First-principles data

| crystal | space group | theory | result |
|---|---|---|---|
| TiTaAl$_{2}$ | Pmmm | WC | computed band gap 0.00 eV |
| Zr$_{3}$V$_{2}$GaSn$_{3}$ | P6$_{3}$/mcm | DFT (PBE) | volume 19.5 Å³ per atom |